DFT results

Calculations on CdAl2SnO6 (space group P-3m1) (+1.5% biaxial strain in the (0001) plane) with MACE-MPA-0+D3(BJ) (machine-learned potential) yield a lowest optical-branch frequency at the BZ center (negative for an imaginary mode) of 69.66 cm⁻¹.